DFT results

Crystal  Space group  Case  Theory  Remark  Result
Ni  Fm-3m  step along [011] on the (100) surface, unreconstructed, one layer high, from the vicinal (3 -1 1) surface with terraces 3.7 Å wide  r2SCAN+rVV10 on rescaled PBEsol geometries  such dipoles came out smaller than the few measured ones  electric dipole moment of one repeat length of step (positive for work function change ΔΦ < 0) 0.122 D
S diffusion along the coincidence interface of Cu(111) with bcc Ta(110)  -  matched at 14:10 surface cells, rotated by 10.2°, Ta strained by 3.1% and -2.7%  PBEsol  the same calculation in r2SCAN missed its lab check; an idealized interface  migration energy of the S–vacancy pair on Cu sites along [-101] 1.61 eV; migration energy of the S–vacancy pair on Cu sites along [1-21] 1.61 eV; sulfur interstitial or interstitialcy migration barrier in the [-101] direction 1.92 eV; sulfur interstitial or interstitialcy migration barrier in the [1-21] direction 1.92 eV
BSG dielectric containing four boron atoms per 15 silicon atoms (represented by Si$_{30}$B$_{8}$O$_{72}$)  -  reaction Si-O + HCl → Si-Cl + H-O of one molecule with one Si-O bond, at one 1.63 Å bond picked for a low product, with the attacked Si bonded to 4 O, and the leaving O to 1 B and 1 Si at an angle of 137° to the bond  r2SCAN on r2SCAN+rVV10 geometries  barely checked against measurements; the glass is a bond-switching model; probably about 0.2 eV too low, to judge by coupled cluster on molecules  relative TS energy ΔE$_{TS}$ (w.r.t. the gas-phase reactant and guest-free glass) 1.41 eV; activation barrier ΔE‡ referenced to the molecule's most stable precursor state at the bond 0.49 eV
monoclinic zirconium(IV) oxide  No. 14  Y$_\text{Zr}$–Ti$_\text{Zr}$, in its lowest form at each charge  HSE06  the pair may not be bound; not checked against measurements  transition level ε(-1/-2) measured from the VBM 4.06 eV; dε(-1/-2)/dP, referenced to the VBM 16 meV/GPa; ∂(E$_{CBM}$ − ε(-1/-2))/∂P -19 meV/GPa
polar orthorhombic (Pca21) HfO$_{2}$ with Li on 6.25% of the cation sites and compensating vacancies on 4.69% of the O sites  -  stress-free, one quasi-random Hf30Li2O61 cell, uniform polarization reversal with oxygen crossing the cation planes, through Pbcm  PBEsol  not checked against measurements  ΔE$_{sw}$ (switching barrier) 170.3 meV per formula unit; relative energy of the reversed state (initial state = 0, dopants not redistributed) 23.9 meV per formula unit; half the switched polarization along c 69.3 μC cm⁻²
hexagonal 4H-SiC(0001) with one OH per top-layer Si  -  ordered monolayer of the aminosilane C10H16F9NSi (O-H* + R-SiMe2(NMe2) → O-SiMe2R* + HNMe2, R = 1H,1H,2H,2H-perfluorohexyl), 2.04 molecules per nm², 1 per cell  BEEF-vdW on rev-vdW-DF2 geometries  this kind of calculation missed its lab check; on the hexagonally stacked one of this polytype's two terraces; such changes were mostly too negative; the uncoated slab has two close forms, which differ in work function  change in work function after coating, taken as the vacuum-level step with band bending neglected 0.53 eV
reaction Si3H8* → SiH3SiHSiH3* + H* on Si-terminated MnP-type RhSi(011) (axes b < a < c) precovered with 4.4 PF3 per nm²  -  1.58 nm² cell  harmonic transition-state theory on r2SCAN+rVV10//rev-vdW-DF2  the same calculation in rev-vdW-DF2 missed its lab check on clean surfaces' barriers; an adsorbed state may be short-lived  log10(k$_{rev}$/s⁻¹) at 300 °C, per site at unit coverages 8.8
polar orthorhombic (Pca21) Hf$_{0.5}$Zr$_{0.5}$O$_{2}$ with La on 12.5% of the cation sites and compensating vacancies on 3.12% of the O sites  -  clamped to the polar phase's (111) plane at +2% biaxial strain, in its own lowest orientation, one quasi-random Hf14Zr14La4O62 cell  HSE06 on r2SCAN+rVV10 geometries  not checked against measurements; the polar phase is strongly distorted; the best-oriented polar phase is strongly distorted  relative energy with respect to the ferroelectric Pca2_1 film -4.5 meV per formula unit
Re-substituted 2H-MoTe$_{2}$ (P63/mmc, 3.12% of Mo replaced, N_Re = 4.1×10²⁰ cm⁻³)  -  bulk layered crystal, periodic array of neutral dopants, at the undoped r2SCAN+rVV10 lattice, site symmetry mm2, no spin-orbit coupling  LAK on r2SCAN+rVV10 geometries  not checked against measurements; another form is close in energy, and other methods may prefer it  E$_{C}$,K − E$_{CBM}$ (undoped host) 0.171 eV; change on doping of the K conduction-band valley energy relative to E$_{C}$ -0.008 eV; K valley depth below the valence band maximum (undoped host) 0.025 eV; change on doping in the depth of the valence valley at K below the valence band edge 0.000 eV
Al$_{0.25}$Ga$_{0.75}$N/SiO$_{2}$ heterostructure formed on the polar surfaces of Al$_{0.25}$Ga$_{0.75}$N  -  O atom (bonded to 1 Si at 1.60 Å and 1 Ga at 1.81 Å with an angle of 120°; 3.1 Å from the defect's centre; 0.9 Å into the amorphous SiO2 from the interface at the metal face (0001) of Al0.25Ga0.75N) at a Ga dangling bond (backed by three N) (charge 0; spin moment 1 μB; 0.5 Å into the Al0.25Ga0.75N from the interface at the metal face (0001) of Al0.25Ga0.75N) in a stack  HSE06  one small model of the interface  ground-state IAO charge of O -0.87 e
low-cristobalite SiO$_{2}$(101) (single-silanol coverage: 4.9 nm⁻²)  -  band of the Mo-O stretch of O bonded to Mo and Si (mixed with the Si-O stretch of O bonded to Mo and Si; one mode per cell) at the reacting site before the step O-MoCl4* + SiH4 → O-MoHCl3* + SiH3Cl (earlier: MoCl5 binds at O-H and loses Cl as HCl), 1.6 nm² cell  r2SCAN+rVV10  such values missed their lab check in r2SCAN+rVV10  band position (harmonic approximation) 958 cm⁻¹
H-terminated Si(100)-(2×1) with one H per dimer atom  -  reaction Si-H* + BEt3 → Si-BEt2* + C2H6 (ligand exchange on a hydrogen-ended surface), 1.18 nm² cell  RPBE//r2SCAN+rVV10  not checked against measurements  reactant E$_{ad}$ (negative for exothermic adsorption) 0.41 eV; ΔE$_{rxn}$ (separated reactants → separated products) 0.08 eV; final-state energy with the by-product desorbed, referenced to the isolated reactants (best site found) 0.12 eV; E(adsorbed products before desorption) − E(separated reactants) 0.23 eV; desorption energy E$_{des}$ of the gaseous product -0.15 eV